According to DFT-r2SCAN, B_i in zinc-blende Si0.5Ge0.5 (space group #216) (ordered alloy, total magnetic moment 0 μB for q = +1 and 1 μB for q = 0, metastable configuration for q = 0) (remark: one charge is never the lowest (negative U); from an extrapolated curve; such barriers missed their lab check, and real ones can be far lower) has a ΔE_b for e⁻ capture (Marcus), initial charge state +1 of 0.03 eV and a Marcus barrier for hole capture in charge state 0 of 0.71 eV.
At the DFT-r2SCAN level, Zn2SnO4 (P4122) with 12.5% of the Sn sites occupied by Mo (1.5×10²¹ cm⁻³) (without spin-orbit coupling, periodic arrangement of neutral dopant atoms, undoped bulk r2SCAN cell dimensions) (remark: not checked against measurements) shows a theoretical average energy of the spin-majority Mo d gap state, referenced to the valence-band maximum of 1.79 eV, a theoretical low-energy edge of the majority-spin molybdenum d level in the forbidden gap, referenced to the valence band top of 1.68 eV, a theoretical E_top of the majority-spin Mo d gap level − E_VBM of 1.89 eV, a filling of the majority-spin Mo d level in the gap of 100 % and a percentage of the majority-spin Mo d level in the gap residing on Mo of 73 %.
According to r²SCAN+rVV10, an unsupported (010) nanosheet comprising 6 cationic layers of orthorhombic Pca21-ZrO2 (polar axis along c, 2×1 cell, no passivation, 2 Zr replaced by Al with 1 vacant O site(s) per 54 Å² cell, dopants in the middle layers) (remark: not checked against measurements; the doped film is only metastable; the k-mesh can miss a band edge) has an IE (higher-E_vac face) of 8.07 eV, an ionisation energy on the lower-vacuum-level side of 8.03 eV, a depth of the conduction band minimum below the higher of the two surface vacuum levels of 4.36 eV, an electron affinity relative to the lower of the film's two vacuum levels of 4.31 eV and a theoretical energy gap (counting any surface states) of 3.7 eV.
According to PBEsol on HSE06 geometries, the Al_Ge–N_Ge complex in α-germanium (at the measured lattice, charge -1, spin 1/2, about Cs symmetry, nucleus: Ge with 3 Ge at 2.45 to 2.46 Å, with the most spin) (remark: this charge is never the stable one) has a Voronoi atomic spin population ρ of 0.284 electrons.
According to DD-r²SCAN, N_O in ferroelectric orthorhombic hafnium oxide (at the O site with 4 Hf neighbors (average distance 2.18 Å), spin moment 0 μB in the +5 charge state and 1 μB in the +4 charge state, with the +5 charge state in a metastable structure) (remark: it has rearranged away from the named sites; a lower electronic state was found; one charge is never the lowest (negative U); an unsure charge correction; a lower structure may be missing; such values missed their lab check) has a PL FWHM (0 K, electron capture, initial charge +5) of 0.58 eV.
According to RPBE//r²SCAN+rVV10, the ligand transfer F* + SiF2Cl2 → Cl* + SiF3Cl, which hands Cl to a top La atom (originally bonded to 9 F) on LaF3 (0001) surface (periodic surface cell, 1.33 nm² in area) (remark: r2SCAN+rVV10 missed its lab check on barriers; a higher saddle may lie on the way; other bonds change too; the saddle covers only a later part of the step) has an energy of the TS referenced to the separated reactants of 0.58 eV.
According to HSE06 on r²SCAN geometries, Pmc21 MgZnO2 doped with 2.6×10^21 cm^-3 In on Mg sites (12.5% substitution) (ordered alloy phase, periodic dopants in the neutral charge state, undoped r2SCAN lattice vectors, spin-orbit effects omitted) (remark: not checked against measurements) has a Bloch spectral weight of the unfolded band at the Fermi level E_F of 69 %, an In contribution to the band at the Fermi level of 24 % and a contribution of the replaced host atom to the band at the Fermi surface before doping of 1.1 %.
According to rev-vdW-DF2, XeF2 on an otherwise clean Ta(110) surface (coverage 0.81 per nm², reacted: split into Xe (unbound) and 2 × F (on Ta), 2 Xe-F bonds opened) (remark: the same calculation in r2SCAN+rVV10 missed its lab check) has a reactive adsorption energy from the gas (negative if exothermic) of -7.89 eV.
At the DFT-r2SCAN level, an O atom (bonded to 2 In and 1 Ga; to 2 In, 1 Ga and 1 Zn without the defect; 2.64 Å from the defect) at an O vacancy holding one H (charge +1; as H on metal; the missing O was bonded to 1 In and 2 Ga; nearest metals Ga at 1.8 Å, Ga at 1.9 Å, In at 2.4 Å, Ga at 3.2 Å and Ga at 3.5 Å) in amorphous 1:4:1 indium-gallium-zinc oxide (remark: such values missed their lab check; a learned potential made the glass) shows a ¹⁷O quadrupole coupling C_Q (eQV_zz/h) of 4.79 MHz and an EFG asymmetry parameter η of 0.16.
According to PBEsol on r²SCAN geometries, Zn diffusion via vacancies in ruthenium monosilicide (space group #221) (Ru-substitutional, in a pair with V_Ru, rich limits at Δμ_i = 0 or zero vacancy formation energy, whichever is reached first, without other compounds) (remark: the same calculation in r2SCAN missed its lab check; an upper bound; diffusion in real samples may be far faster) has a diffusion activation energy at the equilibrium vacancy concentration under Ru-rich conditions of 5.07 eV and a diffusion activation energy at the equilibrium vacancy concentration under Si-rich conditions of 4.15 eV.
According to PW6B95-D3(BJ)//ωB97X-D3(BJ), an intermediate in the gas-phase ligand metathesis TaCl5 + In(CH3)3 → Ta(CH3)Cl4 + In(CH3)2Cl (on the singlet surface but off the reaction path, with the old bonds as well as the new) (remark: not checked against measurements) has a ΔH(298 K) relative to separated reactants of -69.4 kJ mol⁻¹.
At the rev-vdW-DF2 level, the band of the O-H stretch of hydrogen-bonded OH bonded to Si (the higher in wavenumber of 2 such; one mode per cell) at the reacting site after the step Hf-O-H* + GaMe3 → Hf-O-GaMe2* + CH4 (earlier: HfCl4 binds at O-H and loses Cl as HCl, then H2O replaces the grafted group's Cl with OH, releasing HCl (three times)) on α-cristobalite SiO2(101) surface with 4.9 single silanol groups per nm² (computational cell 1.6 nm² in area) (remark: the product may have lower forms) shows a mean length of the bonds involved in the stretch of 0.992 angstrom.